When a C–Ga defect pair ($\mathrm{C_{O}}$–$\mathrm{Ga_{In}}$) in cubic In$_{2}$O$_{3}$ (charge +3, spin 1/2, on the In site with 6 O at a mean 2.19 Å, about C1 symmetry, nucleus: In with 5 O at 2.09 to 2.31 Å, 3.4 Å from the atom with the most spin) is calculated with PBEsol on HSE06 geometries (remark: probably depends on the cell's size; the isotropic part lacks core polarization), the indium-115 isotropic HFC constant is 250 MHz and the b(¹¹⁵In) (A∥ = a + 2b) is 0.79 MHz.